First-principles data

Task: estimate the r2SCAN result for an In_Si-Li_i pair in silicon (charge 0, C3v symmetry).
Answer: mean Li–Si distance over 3 neighbors of the defect Li atom in a 64-site cell with one k-point 2.480 angstrom and net integrated spin magnetization 0 Bohr magnetons